HSE06 hybrid DFT gives Mg2HgSeTe2 (P1, No. 1) a highest zone-centre vibration of the computed cell of 277.6 cm⁻¹. r2SCAN meta-GGA gives SrAgO2 (C2/m, No. 12) a highest zone-centre vibration of the computed cell of 515.3 cm⁻¹. PET-MAD-S 1.6 (machine-learned potential) predicts that HfPbO4 (I41md, No. 109) has a highest zone-centre vibration of the computed cell of 758.1 cm⁻¹. BEEF-vdW predicts that SnGeAs2Se2 (Pnna) has a highest zone-centre vibration of the computed cell of 282.9 cm⁻¹.